According to HSE, a complex of an In-for-Ga substitution and a Be-for-Ga substitution in wurtzite gallium nitride (charge 0, spin 1/2, about C1 symmetry, nucleus: Be with 3 N at 1.68 to 1.72 Å, part of the defect, 2.67 Å from the atom with the most spin) has an isotropic ⁹Be hyperfine coupling a of 1.24 MHz, an axial ⁹Be hyperfine coupling b (A∥ = a + 2b) of -0.54 MHz, a quadrupole coupling eQVzz/h of ⁹Be of 2.13 MHz, a field-gradient asymmetry η of 0.01, a net spin on the atom (in its Voronoi cell) of 0.005 electrons and a net s spin on the atom (in its PAW sphere) of -0.001 electrons.